Computed values

reaction Ru(PhEt)(chd)* → Ru(chd)* + PhEt* on Ru(10-15) precovered with 5.9 NH per nm², 1.69 nm² cell, PhEt: ethylbenzene, chd: 1,3-cyclohexadiene; harmonic transition-state theory on optB88-vdW//rev-vdW-DF2 (remark: the same calculation in rev-vdW-DF2 missed its lab check on clean surfaces' barriers; the layer rearranges into a higher form than its reference, and a lower one may exist; the search may have missed a lower arrangement of the layer; may be too fast, as any rise to the separated fragments isn't counted); log10 of the reactive sticking probability at 300 °C, assuming no blocking by the layer 0.0
reaction Rh(acac)(cod)* → Rh(acac)* + cod* on Rh(111) precovered with 5.1 H per nm², 1.57 nm² cell, acac: acetylacetonate, cod: 1,5-cyclooctadiene; harmonic transition-state theory on optB88-vdW//rev-vdW-DF2 (remark: the same calculation in rev-vdW-DF2 missed its lab check on clean surfaces' barriers; any barrier to entering the layer is left out; only an estimate, as no saddle converged; may be too fast, as any rise to the separated fragments isn't counted); log10 of the reactive sticking probability at 300 °C, assuming no blocking by the layer 0.0